Calculated properties

[PBEsol ΔSCF on r²SCAN+rVV10 geometries] hydroxylated monoclinic HfO2(-111), with 2.3 terminal OH and 2.3 bridging OH per nm², Ru atom (in C8H8O2Ru; bonded to 6 C, and to O of the surface) of the adsorbed product of the step Ru(chd)(CO)3 → Ru(chd)(CO)2* + CO (chd = 1,3-cyclohexadiene), coverage 0.76 per nm² (remark: not checked against measurements; the product may have lower forms; less sure for a transition metal in a compound): core-level Ru 3d5/2 binding-energy shift (relative to Ru bonded to 7 C in gaseous Ru(chd)(CO)3) = -1.16 eV
[RPBE//rev-vdW-DF2] the reaction Ir(EtCp)(CO)2* → Ir(CO)2* + (EtCp)* on Ir(111): transition-state energy relative to the adsorbed reactant = 0.29 eV, transition-state energy referenced to the vapour-phase reactant = -0.79 eV
[HSE06 on r²SCAN geometries] amorphous InGaZnO_x (In/Ga/Zn molar ratio 2/1/1), In atom (bonded to 6 O; 3.86 Å from the defect) at an O vacancy (charge 0; the missing O was bonded to 1 In and 2 Ga; nearest metals In at 1.5 Å, Ga at 1.7 Å, Ga at 2.8 Å, Zn at 3.2 Å and Zn at 3.3 Å) (remark: such values missed their lab check, which had only other elements; a learned potential made the glass): C_Q(¹¹⁵In) = 166 MHz
[rev-vdW-DF2] Al(CH3O)I2 on Al-terminated Al3Ta(110) (remark: this method missed its lab check on binding energies): Gibbs adsorption energy within the harmonic approximation at 200 °C and 10 Pa = -1.61 eV, Gibbs adsorption energy within the harmonic approximation at 300 °C and 10 Pa = -1.32 eV, Gibbs adsorption energy within the harmonic approximation at 400 °C and 10 Pa = -1.03 eV
[DFT (r2SCAN)] amorphous InGaZnO4 (cooled at 3 K/ps), O atom (bonded to 1 In, 1 Ga and 1 Zn; 3.97 Å from the defect) at interstitial H (charge +1; as a hydroxyl; nearest metals Zn at 2.3 Å, Ga at 2.4 Å, Zn at 2.4 Å, In at 2.6 Å and Zn at 2.7 Å) (remark: such values missed their lab check; a learned potential made the glass): C_Q(¹⁷O) = 3.45 MHz, quadrupolar asymmetry = 0.23
[hybrid DFT (HSE06)] B1 magnesium monoxide, C on the O site (C_O), charge 0, spin 1, about D3d symmetry, nucleus: O with 6 Mg at 2.10 Å, 5.95 Å from the atom with the most spin, mean of 6 alike: ¹⁷O A_iso = -0.24 MHz, ¹⁷O anisotropic HFCC A_aniso (A∥ = A_iso + 2A_aniso) = -0.16 MHz, eQV_zz/h at the ¹⁷O nucleus = -0.01 MHz, net unpaired spin inside the atomic Voronoi polyhedron = 0.001 electrons, p-orbital spin population in the atom's PAW sphere = 0.001 electrons
[B3LYP-D4/C-PCM with no outer waters] [SnCl(H2O)3]⁺ dissolved in water, sawhorse geometry, spin singlet: O–H bond length of the H with the most positive partial charge = 0.974 Å, zero point energy EZP = 191.4 kJ mol⁻¹, coordination number of Sn = 4
[transition-state theory on HSE06-D3(BJ)//r²SCAN+rVV10] α-cristobalite SiO2(101) with 4.9 single Si-OH groups per nm², reaction O-SiH2(NHtBu)* + H2O + H2O → O-SiH2(OH)* + tBuNH2 + H2O (co-reactant's ligand exchange; following O-H* + SiH2(NHtBu)2 → O-SiH2(NHtBu)* + tBuNH2; the grafted Si is bonded to one O of the surface), 1.63 nm² supercell (remark: r2SCAN+rVV10 missed its lab check on barriers; a higher saddle may lie on the way; a lower path may exist; the products lie above the transition state): log₁₀ of the first-order rate constant for reaction from the adsorbed state, in s⁻¹, at 100 °C = -0.9, log₁₀ of the first-order rate constant for reaction from the adsorbed state, in s⁻¹, at 200 °C = 1.6, log₁₀ of the first-order rate constant for reaction from the adsorbed state, in s⁻¹, at 300 °C = 3.3, log₁₀ of the first-order rate constant for reaction from the adsorbed state, in s⁻¹, at 400 °C = 4.4
[DFT (r2SCAN)] Mg at the fcc Cu Σ13 (510)[001] symmetric tilt boundary, substitutional at a Cu site 1.2 Å from the GB plane, one solute per 0.98 nm² (remark: this method missed its lab check): solute binding energy relative to a substitutional site in bulk Cu, negative if bound = -0.09 eV
[transition-state theory on r²SCAN+rVV10] Mo (110), bare, reaction MoOCl4 → MoOCl3* + Cl* at a full inhibitor layer of aniline (bound by aniline → C6H6N* + ½ H2; 2.6 per nm²), 1.54 nm² surface unit cell, gas-phase pressure of 10 Pa (remark: not checked against measurements; each molecule is taken to wait as the bound ion; from a constrained structure, not a true saddle; the adsorbed precursor is ionized, so this holds only at about one per cell; the inhibitors move aside, over an unknown barrier; the product can fall back, so it assumes a further step that takes 1 s; the top may be a constrained point on the way into the layer; with estimated vibrations): log10(r_net / s⁻¹) per site at 250 °C, competing reactions neglected = -8.4, log10(r_net / s⁻¹) per site at 400 °C, competing reactions neglected = -6.8, log10(r_net / s⁻¹) per site at 550 °C, competing reactions neglected = -5.7
[B2GP-PLYP-D3(BJ)//ωB97X-D3(BJ)] gas-phase ion-pair dissociation e⁻ + RhFCl2 → RhCl2⁺ + F⁻ + e⁻ (remark: not checked against measurements; a ground state's spin is unsure): Eth (thermochemical, 0 K) = 9.47 eV
[ωB97X-D3(BJ)] gaseous InHI, name: hydridoiodoindium: In Hirshfeld charge = 0.34 e, H Hirshfeld charge = -0.12 e, I Hirshfeld charge = -0.22 e, Hirshfeld spin population on the In atom = 0.67, Hirshfeld spin population on the H atom = 0.18, Hirshfeld spin population on the I atom = 0.15
[DFT (r2SCAN)] amorphous InGaZnO_x (In/Ga/Zn molar ratio 1/3/6), Zn atom (with a share of the trapped electrons; neighbours O at 1.99, 2.00 and 2.07 Å; nearest metal Zn at 2.50 Å; 1.88 Å from the defect) at an O vacancy (charge 0; the missing O was bonded to 1 Ga and 3 Zn; nearest metals Zn at 1.5 Å, Zn at 1.6 Å, Zn at 1.9 Å, Ga at 2.6 Å and Zn at 3.1 Å) (remark: such values missed their lab check; a learned potential made the glass; includes a lasting rearrangement of the glass): nuclear quadrupole coupling constant C_Q of ⁶⁷Zn = -15.3 MHz, quadrupolar asymmetry = 0.82
[LAK on r²SCAN geometries] amorphous In-Ga-Zn oxide (In:Ga:Zn = 3:2:1), O atom (bonded to 3 In and 1 Ga; 3.19 Å from the defect) at an O vacancy (charge +2; the missing O was bonded to 2 In and 1 Ga; nearest metals In at 2.0 Å, In at 2.4 Å, Ga at 2.6 Å, Ga at 3.0 Å and Ga at 3.4 Å) (remark: such values missed their lab check; a learned potential made the glass): C_Q(¹⁷O) = -3.88 MHz
[DD-r²SCAN] diamond cubic elemental silicon, Cr on a lattice site (Cr_Si), spin-polarized, total moment 2 μB at charge state 0 and 3 μB at charge state -1 (remark: may be a broken-symmetry spin state): acceptor ionization energy (0/-1) = 0.92 eV, acceptor level (0/-1) below Ec = 0.23 eV
[rev-vdW-DF2] the reaction TaH2Cp2* → TaH2(Cp)* + (Cp)* on Si-terminated TaSi2(10-12) (remark: this method missed its lab check; the barrier may be far too high, as the path may not begin at the reactant's lowest pose): transition-state energy relative to the adsorbed reactant = 1.27 eV
[DFT (r2SCAN)] NiAl [Pm-3m], free-standing 3 nm thick (100) film, 21 atomic layers, both faces Al-terminated, 300 K, current along [011] (remark: not checked against measurements): Sharvin conductance per unit width with EF shifted by -0.2 eV = 39.9 G₀/nm, Sharvin conductance per unit width with EF shifted by -0.1 eV = 39.3 G₀/nm, Sharvin conductance per unit width with EF shifted by +0.1 eV = 39.1 G₀/nm, Sharvin conductance per unit width with EF shifted by +0.2 eV = 39.3 G₀/nm
[DFT (r2SCAN)] amorphous InGaZnO_x (In/Ga/Zn molar ratio 4/1/1), O atom (bonded to 4 In; 2.83 Å from the defect) at an O vacancy holding one H (charge +1; as H on metal; the missing O was bonded to 4 In; nearest metals In at 2.0 Å, In at 2.1 Å, In at 2.2 Å, In at 2.8 Å and In at 3.7 Å) (remark: not checked against measurements; a learned potential made the glass; without the cell's charged background, about 0.2 eV higher per unit of positive charge; with the core hole its sign may differ): ΔEB(O 1s, initial state) with respect to the pristine-film O average = 0.69 eV, initial-state oxygen 1s core-electron binding energy minus that of the same atom without the defect = -0.02 eV
[DFT (r2SCAN)] amorphous InGaZnO_x (In/Ga/Zn molar ratio 1/1/4), O atom (bonded to 1 In and 3 Zn; 3.44 Å from the defect) at interstitial H (charge +1; as a hydroxyl; nearest metals Zn at 2.5 Å, Zn at 2.5 Å, Zn at 2.6 Å, Zn at 2.7 Å and Ga at 3.2 Å) (remark: such values missed their lab check; a learned potential made the glass; the sign means little, as η is near 1): C_Q(¹⁷O) = 2.66 MHz, quadrupolar asymmetry = 0.98
[optB88-vdW//rev-vdW-DF2] CH3CH(CH2)CH2(ads) → CH3C(CH2)CH2(ads) + H(ads) on IrAl(110) with mixed Al/Ir termination (remark: not checked against measurements): reaction energy at infinite separation of the adsorbed species = -0.51 eV
[scalar-relativistic MP2] isolated neutral Ge–Ru diatomic system, most stable electronic state found, E = 0 for the dissociated atoms (remark: not checked against measurements): interatomic potential energy U(r) at r = 1.8 Å = -2.222 eV, interatomic potential energy U(r) at r = 2 Å = -4.064 eV
[hybrid DFT (HSE06)] sapphire (aluminum(III) oxide), In on the Al site (In_Al), charge +1, spin 1/2, about C1 symmetry, nucleus: O with 3 Al at 1.88 to 1.97 Å and 1 In at 2.16 Å, 2.71 Å from the atom with the most spin: ¹⁷O A_iso = -1.34 MHz, ¹⁷O anisotropic HFCC A_aniso (A∥ = A_iso + 2A_aniso) = -4.08 MHz, eQV_zz/h at the ¹⁷O nucleus = 2.77 MHz, η_EFG = 0.31, net unpaired spin inside the atomic Voronoi polyhedron = 0.021 electrons, p-orbital spin population in the atom's PAW sphere = 0.020 electrons
[ωB97X-D3(BJ)] gaseous LuBr3⁺, doublet, cation of: lutetium tribromide: zero-point energy correction = 0.058 eV
[PBE0-D3(BJ)//ωB97X-D3(BJ)] dissociative ionization of gaseous V(SH)4 to V(SH)3⁺ + SH + 2e⁻ by electron impact (remark: not checked against measurements): Eth (thermochemical, 0 K) = 10.83 eV